{"compound": "CuPtNb2", "space_group": "C2/m", "method": "r2SCAN", "mean atomic volume [Å³ per atom]": 15.5}
{"compound": "RhIrMo2", "space_group": "P4/mmm", "method": "PBEsol", "formation energy from the elements [eV/atom]": -0.26}
{"compound": "ThK2Br6", "space_group": "P-31m", "system": "+2% uniaxial strain along [11-20], other dimensions held", "method": "r2SCAN+rVV10+SOC", "E(ε) − E(0) [meV atom⁻¹]": 0.939, "axial stress under uniaxial loading (tensile positive) [GPa]": 0.380}
{"compound": "Fe4TiSc", "space_group": "F-43m", "method": "AM05", "remark": "doubtful", "magnetic moment per atom [Bohr magnetons per atom]": 1.04}